Calculated properties

DFT-r2SCAN gives Cu6ScY in P4/mmm a calculated band gap of 0.00 eV.
optB88-vdW gives AuPd2Zn in P4/mmm a calculated band gap of 0.00 eV.
DFT-HSE06 predicts that Ge3RhSr in I4mm (pressurized to 10 GPa) has a calculated band gap of 0.00 eV.
DFT-HSE06 predicts that MgGa2GeN4 in I-42m (-1.5% uniaxial strain along [001], other dimensions held) has a calculated band gap of 3.52 eV.
r²SCAN+rVV10 gives BaCuIrNi in R3m a calculated band gap of 0.00 eV.
M06-SX predicts that AgAl2CuO4 in P-6m2 has a calculated band gap of 2.91 eV.
WC gives KInS in P21/m (+2% biaxial strain in the (001) plane) a calculated band gap of 0.82 eV.
DFT-HSE06 gives B2NiTi2 in P4/mbm a calculated band gap of 0.00 eV.
DFT-HSE06 predicts that strontium selenate in I41/a ((001) in-plane biaxial strain of -2.25%) has a calculated band gap of 5.94 eV.
DFT-HSE06 gives Al3Ni2Pd in P4/mmm a calculated band gap of 0.00 eV.
DFT-r2SCAN predicts that GaTa8 in I4/mmm has a calculated band gap of 0.00 eV.
r²SCAN-L gives Al3Mg3O2SSb3 in Cm (keeping the Cd3Al3Sb3SO2 lattice) a calculated band gap of 0.24 eV.